Computed values

amorphous ZrYO$_x$ (Zr:Y = 84:16) was studied in r2SCAN+rVV10 (remark: a learned potential made the glass), where its ε$_∞$ equals 4.64 and its ε$_{static}$ equals 24.2.
amorphous silicon boron oxynitride (Si$_{0.78}$B$_{0.22}$O$_{0.42}$N$_{0.98}$) was studied in r2SCAN+rVV10 (remark: a learned potential made the glass), where its ε$_∞$ equals 3.53 and its ε$_{static}$ equals 7.02.
amorphous Hf85Al15 oxide was studied in r2SCAN+rVV10 (remark: a learned potential made the glass), where its ε$_∞$ equals 4.17 and its ε$_{static}$ equals 18.3.
Within r2SCAN+rVV10, amorphous Ge–As–Sb–S (21 at.% Ge, 14 at.% As, 27 at.% Sb and 38 at.% S) (remark: a learned potential made the glass) is found to have an ε$_∞$ of 11.6 and an ε$_{static}$ of 19.2.